First-principles data

With GGA-PBEsol, we obtain for MoSi2 (C11b), (102)[010] symmetric tilt grain boundary (remark: not checked against measurements; a lower structure may exist) a work of separation of 3.05 J/m².
Calculations on the reaction Mo(MeCp)(CO)2(NO) → Mo(MeCp)(CO)(NO)* + CO* (Mo(MeCp)(CO)2(NO) = dicarbonyl(methylcyclopentadienyl)(nitrosyl)molybdenum) at a full inhibitor layer of acetic acid (bound by AcOH → C2H3O2* + ½ H2; 7.4 per nm²) on clean (110) facet of W (1.48 nm² cell, gas at 10 Pa) with transition-state theory on optB88-vdW//r2SCAN+rVV10 (remark: not checked against measurements; a product has no bond to the surface, and might desorb; the inhibitors move aside, over an unknown barrier; the product can fall back, so it assumes a further step that takes 1 s; with estimated vibrations) yield a log10 of the site-normalized net reaction rate in s⁻¹ at 150 °C, with competing channels neglected of -32.1, a log10 of the site-normalized net reaction rate in s⁻¹ at 250 °C, with competing channels neglected of -29.4 and a log10 of the site-normalized net reaction rate in s⁻¹ at 350 °C, with competing channels neglected of -27.6.
With HSE06 on r2SCAN geometries, we obtain for an O atom (bonded to 1 In, 1 Ga and 1 Zn; 2.38 Å from the defect) at interstitial H (charge +1; as a hydroxyl; nearest metals Ga at 2.3 Å, Zn at 2.6 Å, Zn at 2.9 Å, Zn at 3.6 Å and Zn at 3.6 Å) in a-InGaZnO4 (low density, 5.53 g/cc) (remark: such values missed their lab check; a learned potential made the glass; includes a lasting rearrangement of the glass) a ¹⁷O quadrupole coupling C_Q (eQV_zz/h) of 5.48 MHz.
With LAK on r2SCAN geometries, we obtain for an O atom (bonded to 2 Ga and 1 Zn; to 1 In, 2 Ga and 1 Zn without the defect; 3.34 Å from the defect) at interstitial H (charge +1; as a hydroxyl; nearest metals Ga at 2.4 Å, Ga at 2.4 Å, In at 2.9 Å, In at 3.1 Å and Ga at 3.1 Å) in non-crystalline In–Ga–Zn oxide with [In]:[Ga]:[Zn] = 2:2:1 (remark: such values missed their lab check; a learned potential made the glass) a ¹⁷O quadrupole coupling C_Q (eQV_zz/h) of 4.26 MHz.
Calculations on Al vacancy in Al4Ca [I4/mmm] (the 4e Al site) with PBEsol + dilute-defect thermodynamics (remark: not checked against measurements) yield an effective E_f of the defect in stoichiometric material at low T of 0.58 eV.
With B2GP-PLYP-D3(BJ)//ωB97X-D3(BJ), we obtain for the gas-phase dissociative electron attachment e⁻ + C5F12 → n-C3F7⁻ + C2F5 (parent molecule: perfluoropentane) (remark: not checked against measurements) a thermodynamic threshold energy at 0 K of 1.62 eV.
With harmonic transition-state theory on optB88-vdW//rev-vdW-DF2, we obtain for the reaction dmap* → CH3N(CH3)CH2C(CH3)O* + H* on Si-terminated NiSi2(111) (dmap: 1-dimethylamino-2-propoxide) (remark: the same calculation in rev-vdW-DF2 missed its lab check on barriers; the barrier may be too low, as DFT didn't follow the whole path) a base-10 logarithm of the forward reaction rate constant in s⁻¹ at 200 °C of -1.8, a base-10 logarithm of the forward reaction rate constant in s⁻¹ at 300 °C of 0.9, a base-10 logarithm of the forward reaction rate constant in s⁻¹ at 400 °C of 2.8 and a base-10 logarithm of the per-site reverse rate constant in s⁻¹ at 300 °C and unit coverages of 5.2.
With ωB97M-V//PBE0-D3(BJ), we obtain for the gas-phase reaction GaMe2(GeH3) → GaMe2 + GeH3 (remark: not checked against measurements) a bond-breaking enthalpy at 298 K of 275.1 kJ mol⁻¹, a Gibbs free energy of reaction at 298 K and 1 bar of 236 kJ mol⁻¹, a Gibbs free energy of reaction at 500 K and 1 bar of 208 kJ mol⁻¹ and a Gibbs free energy of reaction at 700 K and 1 bar of 180 kJ mol⁻¹.
Calculations on the ruthenium–mercury neutral-atom pair in isolation (lowest electronic state found, classical scattering by the repulsive part of the potential, by centre-of-mass energy) with scalar-relativistic MP2 (remark: not checked against measurements) yield a momentum-transfer cross section at 100 eV of 5.48 Å².
Calculations on an Au atom occupying a Si lattice site (Au_{Si}) in β-Si3N4 (charge 0, spin 1/2, about C1 symmetry, nucleus: Au with 4 N at 1.95 to 2.14 Å, part of the defect, 2.14 Å from the atom with the most spin) with HSE (remark: the ground state is unsure) yield a spin density integrated over the atom's Voronoi cell of 0.280 electrons, an integrated s spin density inside the atomic PAW sphere of -0.012 electrons, a PAW-sphere p spin population of the atom of 0.031 electrons and a Nd↑ − Nd↓ in the atom's PAW sphere of 0.247 electrons.
With RPBE//r2SCAN+rVV10, we obtain for the reaction N2(g) → N2* (addition to dangling bonds; one N atom bonds to each site) at two neighbouring top atoms (bare Si and bare Si) on otherwise H-covered 4H-SiC(0001) (0.98 nm² cell) (remark: not checked against measurements; its electronic state is in doubt) an adsorption energy before reaction (negative if bound) of 0.04 eV and an E_rxn (product vs. separated reactants) of -0.21 eV.
Calculations on gaseous NiCl2(SMe2) (name: dichloro(dimethyl sulfide)nickel) with ωB97M-V//ωB97X-D3(BJ) (remark: spin-contaminated) yield a S 3p weight in the hole orbital created by vertical ionization of 48 %, a Cl 3p weight in the hole orbital created by vertical ionization of 31 %, a Ni 3d weight in the hole orbital created by vertical ionization of 13 %, a H 1s weight in the hole orbital created by vertical ionization of 5 % and a root-mean-square radius of the orbital emptied on vertical ionisation of 2.2 angstrom.
With r²SCAN, we obtain for an O atom (bonded to 3 In; 3.02 Å from the defect) at interstitial H (charge +1; as a hydroxyl; nearest metals Zn at 2.5 Å, In at 2.6 Å, Ga at 2.6 Å, In at 2.7 Å and In at 3.0 Å) in non-crystalline In–Ga–Zn oxide with [In]:[Ga]:[Zn] = 4:1:1 (remark: not checked against measurements; a learned potential made the glass; without the cell's charged background, about 0.2 eV higher per unit of positive charge; with the core hole its sign may differ) an initial-state O 1s binding energy relative to the average for oxygen in the defect-free film of -0.17 eV and an initial-state contribution to the O 1s binding energy shift, referenced to the same atom with no defect present of 0.00 eV.
Calculations on Ti cluster with 2 atoms on Cu(100) (lowest flat-lying form) with r2SCAN+rVV10 yield a shortest intracluster Ti–Ti distance of 2.52 angstrom, a min. distance to a surface copper atom of 2.55 angstrom, a cluster net charge from Bader analysis of 1.58 e, a Hirshfeld net spin population N↑ − N↓ of the cluster of 3.8 μB and an E_adh (vs. isolated cluster at its as-adsorbed geometry, positive if bound) of 6.09 eV.
Calculations on the reaction [C2H3O2]* + Ru(cymene)(chd) → [C2H3O2]Ru(cymene)* + chd (Ru(cymene)(chd) = (1,3-cyclohexadiene)(p-cymene)ruthenium) at a full inhibitor layer of acetic acid (bound by AcOH + OH* → C2H3O2* + H2O; 3.4 per nm²), less one molecule per cell, on amorphous SiO2 with 4.1 OH per 100 Å² of surface (1.45 nm² cell) with HSE06-D3(BJ)//r2SCAN+rVV10 (remark: not checked against measurements; from a constrained structure, not a true saddle; one patch of a glass that a learned potential made; the slab has a lower form; the true top may be higher) yield an ETS relative to the separated reactants of 2.40 eV and an activation barrier relative to the adsorbed state of 3.39 eV.
With r2SCAN+rVV10, we obtain for Mo_W with an adjacent S vacancy in freestanding single-layer 2H-WS2 (remark: not checked against measurements) a formation energy when neutral (from bcc Mo, bcc W and α-S) of 2.84 eV.
Calculations on MoPt2 [Immm] with RPBE (remark: not checked against measurements; the lattice has imaginary phonons at 295 K in one or more functionals) yield a specific Sharvin conductance, (001) plane of 0.601 ×10¹⁵ S/m², a specific Sharvin conductance, (100) plane of 1.20 ×10¹⁵ S/m², a specific Sharvin conductance, (010) plane of 0.748 ×10¹⁵ S/m², a specific Sharvin conductance, (110) plane of 1.06 ×10¹⁵ S/m², a specific Sharvin conductance, (101) plane of 1.16 ×10¹⁵ S/m² and a specific Sharvin conductance, (011) plane of 0.720 ×10¹⁵ S/m².
With r²SCAN, we obtain for a N substitutional adjacent to the Ni interstitial (N_{Si}–Ni_{i}) in c-Si (in its lowest form at each charge) a ΔV_rel (q = +1, EF = EV) of -12.5 Å^3, a V_rel (q = +1, EF = CBM) of -15.3 Å^3, a lowest (most negative or least positive) strain derivative of the formation energy among defect orientations, (001) biaxial tension, charge state +1, Fermi level at the valence band maximum of 85 meV/%, a maximum dE_f/dε over defect orientations for biaxial tensile strain in the (001) plane, q = +1, EF at the VBM of 113 meV/%, a strain sensitivity of the defect formation energy under [110] uniaxial tensile stress, signed minimum over orientations (q = +1, Fermi level at VBM) of -6 meV/% and a formation energy change per unit tensile strain under [110] uniaxial stress, highest value over orientations, q = +1, EF at the valence band maximum of 89 meV/%.
With r2SCAN-D4//ωB97X-D3(BJ), we obtain for gaseous AgF2 (name: silver difluoride) (remark: not checked against measurements; a ground state's spin is unsure) an adiabatic ionization potential of 12.40 eV.
Calculations on an In atom (bonded to 5 O; 2.58 Å from the defect) at interstitial H (charge +1; as a hydroxyl; nearest metals Zn at 2.2 Å, Zn at 2.4 Å, Zn at 2.5 Å, In at 2.6 Å and In at 2.7 Å) in amorphous In-Zn oxide (In:Zn = 1:1) with LAK on r2SCAN geometries (remark: such values missed their lab check, which had only other elements; a learned potential made the glass; includes a lasting rearrangement of the glass; the sign means little, as η is near 1) yield a quadrupole coupling constant C_Q of ¹¹⁵In of -202 MHz.
Calculations on wurtzite AlN with Mg on 25% of the cation sites and V on 12.5% of the cation sites (stress-free, one quasi-random Al30Mg12V6N48 cell) with GGA-PBEsol (remark: the gap is narrow, which makes responses unsure) yield a longitudinal wave velocity along the c axis at constant electric displacement of 8.81 km/s.
Calculations on Ruddlesden-Popper Ba3Zr2O7 (stress-free, space group Cmcm, the ideal Ruddlesden-Popper cell's axes a ≤ b) with DFT-LDA (remark: this method missed its lab check; functionals give different space groups) yield a unit-cell dimension a of 4.149 angstrom, a lattice parameter b of 4.149 angstrom, a unit-cell edge length c of 21.457 angstrom and a formula unit volume Vfu of 184.70 Å^3.
Calculations on C2H5/CoAl(110) with mixed Al/Co termination with rev-vdW-DF2 (remark: this method missed its lab check) yield a ΔE_form (ref. CH4(g) and H2(g)) of 0.94 eV.
Calculations on the aqueous cleavage of the In-As bond of InCl2(H2O)-AsH2 (a cluster model of InAs) by acid hydrolysis with H3O⁺ (3 further explicit waters, etchant at 1 mol/L, hydrolysis) with PBE0-D3(BJ)/SMD//B3LYP-D4 (remark: this method missed its lab check; the metal has fewer neighbors than in many solids, so may react far more easily than its film; the metal may hold too few waters; ωB97M-V's barriers on metals are below measured ones) yield a Gibbs free energy of activation ΔG‡ at 25 °C for the greatest climb from the reactants or any previously reached minimum of 64.3 kJ mol⁻¹ and a log10(k_Eyring/s⁻¹) per bond at 25 °C with 1 mol/L etchant of 1.5.